Simulation summary

ScNi2Si2 (No. 139) by PBEsol => formation energy -0.86 eV per atom
TaPd2 (No. 139) by optB88-vdW (remark: doubtful: it includes the strain energy of another functional's geometry) => formation energy -0.46 eV per atom
CdHg4Se3Te2 (Imm2), +1.6% biaxial strain in the (001) plane, other dimensions held by r²SCAN => energy relative to the unstrained cell 4.760 meV/atom, mean in-plane stress, positive in tension 1.444 GPa
NiAl5 (No. 140) by SevenNet-l3i5 (machine-learned potential) (remark: without LO-TO splitting) => highest zone-center phonon 411 cm⁻¹
hexagonal MnCoGe, (10-10) in-plane biaxial strain of +2.4% by TM => computed band gap 0.00 eV
Lu2TeSeH2 (No. 187), m/n superlattice, m = 1, n = 1 by r2SCAN+D4 => formation energy -1.41 eV per atom
SbAlPAs (No. 160) by SevenNet-l3i5 (machine-learned potential) => volume 28.0 Å³ per atom
CuIr3 (Cmmm), +2.4% uniaxial strain along [100] by HSE06 => volume 13.7 Å³ per atom
BeCd2ZnTe4 (No. 160) by PBEsol => electron effective mass 0.10 electron masses
KNaYScTe4 (No. 10) by r²SCAN => formation energy -1.52 eV per atom
Mg2Cd2ZnTe5 (No. 119) by LDA => volume 31.5 Å³ per atom
CsMgI3 (No. 194) by HSE06 => lattice constant a 8.354 Å, lattice constant c 7.069 Å, density 4.181 g/cm³, mean distance to the nearest neighbour 3.171 Å
ZrNbVN3 (No. 8), at the lattice parameters of TaNbVN3 by r²SCAN => phonon-limited resistivity at 300 K 35.7 μΩ cm
MgSiO3 post-perovskite (No. 63), applied [010]–[100] shear of +1.12% by r2SCAN+D3(BJ)-ATM => energy relative to the unstrained cell 0.274 meV/atom, shear stress 0.972 GPa
Ti2MoAl (No. 131) by LDA => formation energy -0.23 eV per atom
Mo2SSe2Te (No. 160), (0001) in-plane biaxial strain of +2.4%, no out-of-plane cell relaxation by rVV10 (remark: without LO-TO splitting) => highest zone-center phonon 387 cm⁻¹